Calculated properties

Cs2HfInO12V3 (P213)
functional: r²SCAN+U
ΔHf: -2.63 eV atom⁻¹

CaH3Ni (Pm-3m)
functional: DFT (r2SCAN)
ΔHf: -0.52 eV atom⁻¹

MoSb3Ti (P-4c2)
functional: DFT (r2SCAN)
ΔHf: -0.15 eV atom⁻¹

AlCsS2 (C2/c)
functional: DFT (r2SCAN)
ΔHf: -1.56 eV atom⁻¹